Simulation summary

cubic TaCoNiAl (space group F-43m), (110) facet, 4.2 Å film
functional: EAM (force field)
γ_surf: 1.49 J m⁻²

orthorhombic CaLaGaSi (space group Amm2), neutral He at an interstitial site (He_i), 28-atom cell
functional: r²SCAN
maximum host-atom displacement Δr_max: 0.051 Å

Zr4N4BrClI2 (space group Fmm2)
functional: HSE06+D3
mean atomic volume: 22.9 Å³/atom

MgLu2Ge2 (space group P4/mbm)
functional: r²SCAN
electronic DOS in a window of about ±0.4 eV centered on the Fermi energy: 0.249 states/eV per atom

rhombohedral La3Fe2Sb3O14 (space group R-3m)
functional: r²SCAN
mass density: 6.409 g/cm3
avg. NN distance rNN: 2.039 Å
a: 7.538 Å
c-axis length: 17.65 Å
average bond length from Fe to its 2 closest atoms: 2.046 Å

Mg4Rh5Zn (space group P4/mmm)
functional: r2SCAN+SOC
electronic DOS in a window of about ±0.2 eV centered on the Fermi energy: 0.564 states/eV per atom

LaPt2Zn2 (space group I4/mmm), (100) surface, 6.0 Å film
functional: HSE
remark: doubtful
WF: 3.73 eV

Hf4NbN5 (space group I4/m), (001) surface, 6.7 Å film
functional: r²SCAN
remark: doubtful
electronic DOS in a window of about ±0.2 eV centered on the Fermi energy: 0.246 states/eV per atom

Pb6S5Te (space group C2/m), (010) surface, 12.8 Å film
functional: MACE-MPA-0 (machine-learned potential)
γ_surf: 0.22 J m⁻²

orthorhombic ScPdSi (space group Pnma)
functional: SevenNet-l3i5 (machine-learned potential)
mean atomic volume: 16.7 Å³/atom

orthorhombic Hf4FeCu3 (space group Pmmm)
functional: r2SCAN+SOC
electronic DOS in a window of about ±0.4 eV centered on the Fermi energy: 0.813 states/eV per atom

tetragonal Nb4AlB (space group P4/mcc), neutral B-on-Al antisite defect (BAl), 24-atom cell, from the pure elements
functional: r²SCAN
formation enthalpy: 0.48 eV

monoclinic Sb3O4Cl (space group P2/c), neutral Cl self-interstitial (Cl_i), 32-atom cell
functional: r²SCAN
maximum host-atom displacement Δr_max: 1.470 Å

monoclinic V11Fe (space group C2/m), neutral missing vanadium atom (Va_V) (site 4 of 5), 24-atom cell
functional: r²SCAN
electronic DOS in a window of about ±0.4 eV centered on the Fermi energy: 1.340 states/eV per atom

trigonal In4NP3 (space group P3m1), neutral missing P atom (VP) (site 1 of 3), 32-atom cell, from the pure elements
functional: r2SCAN+D4
formation enthalpy: 2.43 eV

triclinic Pb7SnS6Se2 (space group P-1), neutral missing Pb atom (VPb) (next to 3 S and 3 Se), 32-atom cell
functional: HISS
theoretical largest gap near EF: 1.146 eV
theoretical energy separation between the highest filled and lowest empty states: 1.146 eV